Simulation summary

Formula & Case & Method & Remark & Result \\
\hline
β-Si3N4(0001) at surface densities of 6.0 F nm⁻² and 6.0 NH nm⁻² & etch step (*N)2(*NH)SiF + HF(g) → (*N)(*NH)SiF2 + *NH (HF breaking the Si-N back bond (to *N)), cell area 1.50 nm² & rev-vdW-DF2//r2SCAN+rVV10 & r2SCAN+rVV10 missed its lab check on barriers & ΔE‡ relative to the adsorbed reactants 1.04 eV; transition-state energy relative to the separated reactants 0.87 eV \\
one-SH-one-H-per-dimer Ge(100)-(2×1) with all SH on the same side of the row & etch step (*Ge)2(*GeH)Ge(SH) + HF(g) + H2O(g) → (*Ge)2(*GeH)GeF + H2O(g) + H2S(g) (HF replacing SH, with H2O as the proton's relay), initial-state site: d(Ge–S) = 2.26 Å, d(Ge–Ge) = 2.45, 2.46, 2.50 Å, cell area 1.28 nm² & HSE06-D3(BJ)//r2SCAN+rVV10 & r2SCAN+rVV10 missed its lab check on barriers & intrinsic barrier from the adsorbed state 1.22 eV; transition-state energy relative to the separated reactants 0.17 eV; reverse activation barrier relative to the adsorbed products 0.15 eV; overall barrier including desorption (largest rise from any state to a later one) 1.46 eV \\
amorphous SiO2 with 1.4 free OH per nm² & etch step (*O)Si(OH)3 + H2O(g) → *OH + Si(OH)4(g) (H2O breaking the last Si-O back bond; once the site has reacted with 2 H2O), at the Si that starts bonded to O at 1.62, O at 1.63, O at 1.63 and O at 1.64 Å, whose 1.64 Å bond breaks, 1.45 nm² cell & HSE06-D3(BJ)//r2SCAN+rVV10 & r2SCAN+rVV10 missed its lab check on barriers; a higher saddle may lie on the way; one patch of a glass that a learned potential made; one site of one small amorphous model; the barrier may be largely the molecule's release from another site; the surface is metastable, as it has a lower form & ΔE‡ relative to the adsorbed reactants 2.03 eV; transition-state energy relative to the separated reactants 0.78 eV; Ea,rev (from adsorbed products) 1.07 eV; overall energy barrier (largest increase from any state to a subsequent one, including desorption) 2.11 eV \\